When the reaction Ru(CH2CHCHCH)(PhEt)* → Ru(PhEt)* + CH2CHCHCH* on Ru(10-15) (PhEt: ethylbenzene) is calculated with RPBE//rev-vdW-DF2, the ETS − EIS, with the adsorbed reactant as initial state is 0.37 eV.
We ran RPBE//rev-vdW-DF2 on dissociation of adsorbed Ni(NO) into Ni* and NO* on Ni/Si-terminated NiSi(111) (remark: the surface itself rearranges) and found that its ETS − EIS, with the adsorbed reactant as initial state is 1.01 eV.
When the fragmentation of surface-bound Ru(cyclo[CCHCHCHCHCH]) into Ru and cyclo[CCHCHCHCHCH] adsorbates on aluminum-terminated RuAl(100) is calculated with RPBE//rev-vdW-DF2 (remark: only an estimate, as no saddle converged), the ETS − EIS, with the adsorbed reactant as initial state is 0.60 eV.
When CC(O)CCO* dissociation to 2 CCO* on Mo(321) is calculated with RPBE//rev-vdW-DF2, the ETS − EIS, with the adsorbed reactant as initial state is 0.92 eV.
We ran r2SCAN+rVV10//rev-vdW-DF2 on the reaction Ir(EtCp)(cod)* → Ir(cod)* + (EtCp)* on Ir(111) precovered with 1.2 (EtCp) per nm² (1.61 nm² cell, cod: 1,5-cyclooctadiene) (remark: the same calculation in rev-vdW-DF2 missed its lab check on clean surfaces' barriers; the barrier may be too high, as the path starts above the reactants' lowest state; the saddle is mainly another motion than the bond's breaking) and found that its ETS − EIS, with the adsorbed reactant as initial state is 1.32 eV.
When the reaction Al(N(CH3)2)2(iPr-amd)* → Al(N(CH3)2)2* + iPr-amd* on Al/Co-terminated CoAl(110) (iPr-amd: N,N'-diisopropylacetamidinate) is calculated with r2SCAN+rVV10//rev-vdW-DF2 (remark: the same calculation in rev-vdW-DF2 missed its lab check; the slab's lower magnetic state isn't used), the ETS − EIS, with the adsorbed reactant as initial state is 0.00 eV and the apparent activation energy relative to the gas-phase reactant is -2.07 eV.
When the reaction Ti(CH3CH(CH3)O)3N* → Ti(CH3CH(CH3)O)2N* + CH3CH(CH3)O* on N/Ti-terminated TiN(100) is calculated with r2SCAN+rVV10//rev-vdW-DF2 (remark: the same calculation in rev-vdW-DF2 missed its lab check), the ETS − EIS, with the adsorbed reactant as initial state is 1.18 eV.
When the reaction AlH3(N(CH3)3)* → AlH2(N(CH3)3)* + H* on Al/Ni-terminated NiAl(110) precovered with 3.2 CH2CHCH2 per nm² (0.94 nm² cell) is calculated with RPBE//rev-vdW-DF2, the ETS − EIS, with the adsorbed reactant as initial state is 0.18 eV, the apparent activation energy relative to the gas-phase reactant is 0.09 eV and the transition-state energy relative to that on the clean surface, both referenced to the gas phase is 1.05 eV.
We ran RPBE//rev-vdW-DF2 on the reaction Al(CH3)3Cl* → Al(CH3)3* + Cl* on Al-terminated Al3Ti(110) (remark: only an estimate, as no saddle converged) and found that its ETS − EIS, with the adsorbed reactant as initial state is 0.17 eV.
We ran optB88-vdW//rev-vdW-DF2 on SiI2CH3(a) → SiICH3(a) + I(a) on the Si-terminated (10-12) face of TaSi2 (remark: the same calculation in rev-vdW-DF2 missed its lab check) and found that its ETS − EIS, with the adsorbed reactant as initial state is 0.11 eV.
When the reaction Mo((CH3)3CN)2(N(CH3)2)2* → Mo((CH3)3CN)2(CH3NCH2)(N(CH3)2)* + H* on Mo/N-terminated β-Mo2N(001) is calculated with rev-vdW-DF2 (remark: this method missed its lab check; the program warned about an electronic state), the ETS − EIS, with the adsorbed reactant as initial state is 0.81 eV and the apparent activation energy relative to the gas-phase reactant is -4.65 eV.
We ran rev-vdW-DF2 on AlHCl2(ads) → AlCl2(ads) + H(ads) on the Ni(111) surface (remark: this method missed its lab check; the saddle is mainly another motion than the bond's breaking) and found that its ETS − EIS, with the adsorbed reactant as initial state is 0.17 eV and its apparent activation energy relative to the gas-phase reactant is -1.56 eV.
When the reaction CH2OH* → CH2* + OH* on Si-terminated IrSi(011) (axes b < a < c) is calculated with r2SCAN+rVV10//rev-vdW-DF2 (remark: the same calculation in rev-vdW-DF2 missed its lab check), the ETS − EIS, with the adsorbed reactant as initial state is 0.10 eV.
When the surface reaction SiH2CH3* → CH3* + SiH2* on the Si termination of TiSi(210) indexed with b < c < a is calculated with RPBE//rev-vdW-DF2, the ETS − EIS, with the adsorbed reactant as initial state is 1.45 eV.
We ran RPBE//rev-vdW-DF2 on the reaction chain-C6* → 2 CCC* on Al/Ir-terminated IrAl(110) (chain-C6: a chain of bare carbon atoms) and found that its ETS − EIS, with the adsorbed reactant as initial state is 1.91 eV.
When the reaction Hf(N(CH3)2)* → Hf* + N(CH3)2* on Si-terminated HfSi(210) (axes b < c < a) is calculated with r2SCAN+rVV10//rev-vdW-DF2 (remark: the same calculation in rev-vdW-DF2 missed its lab check), the ETS − EIS, with the adsorbed reactant as initial state is 1.63 eV.
When the reaction Cu(acac)2* → Cu(acac)* + acac* on Al-terminated θ-CuAl2(001) precovered with 5.5 C2H5 per nm² (1.83 nm² cell, acac: acetylacetonate) is calculated with rev-vdW-DF2 (remark: this method missed its lab check on clean surfaces' barriers; the surface itself rearranges; it may split as it lands; the layer rearranges into a higher form than its reference, and a lower one may exist; getting through the layer probably has a higher barrier), the ETS − EIS, with the adsorbed reactant as initial state is 0.03 eV.
We ran optB88-vdW//rev-vdW-DF2 on AlHCl2(a) → AlCl2(a) + H(a) on the Al-terminated (110) face of Al3Ta (remark: the same calculation in rev-vdW-DF2 missed its lab check; the top lies below the separated reactants or products) and found that its ETS − EIS, with the adsorbed reactant as initial state is 0.55 eV and its apparent activation energy relative to the gas-phase reactant is -1.59 eV.
When RhCl(PF3)2(a) → RhCl(PF3)(a) + PF3(a) on Rh(111) precovered with 6.4 × 10¹⁴ CH3/cm² (surface cell area 1.57 nm²) is calculated with RPBE//rev-vdW-DF2 (remark: the barrier may be too high, as the path starts above the reactants' lowest state), the ETS − EIS, with the adsorbed reactant as initial state is 0.97 eV, the apparent activation energy relative to the gas-phase reactant is 0.46 eV and the transition-state energy relative to that on the clean surface, both referenced to the gas phase is 1.87 eV.
We ran optB88-vdW//rev-vdW-DF2 on the ligand dissociation step AlH(Me-amd)(ad) → AlH(ad) + Me-amd(ad) on the Al/Sc-terminated (111) face of Al3Sc (Me-amd: N,N'-dimethylacetamidinate) (remark: the same calculation in rev-vdW-DF2 missed its lab check; DFT didn't follow the whole path) and found that its ETS − EIS, with the adsorbed reactant as initial state is 0.57 eV.
We ran RPBE//rev-vdW-DF2 on the reaction C2H6* → C2H5* + H* on Si-terminated tetragonal WSi2(112) (remark: the reactant is unbound in this method, so this means little) and found that its ETS − EIS, with the adsorbed reactant as initial state is 1.48 eV.
When CH3CH2CH2_ad → CH3CHCH2_ad + H_ad on δ-Ni2Si (100) (Ni-terminated, axes b < a < c) is calculated with r2SCAN+rVV10//rev-vdW-DF2 (remark: the same calculation in rev-vdW-DF2 missed its lab check), the ETS − EIS, with the adsorbed reactant as initial state is 0.13 eV.
We ran r2SCAN+rVV10//rev-vdW-DF2 on the reaction SiICH2CHCH2* → CH2CHCH2* + SiI* on Si-terminated PtSi(011) (axes b < a < c) (remark: the same calculation in rev-vdW-DF2 missed its lab check) and found that its ETS − EIS, with the adsorbed reactant as initial state is 0.79 eV.
When the reaction CHC* → C2* + H* on Al-terminated γ-TiAl(110) is calculated with RPBE//rev-vdW-DF2, the ETS − EIS, with the adsorbed reactant as initial state is 1.38 eV.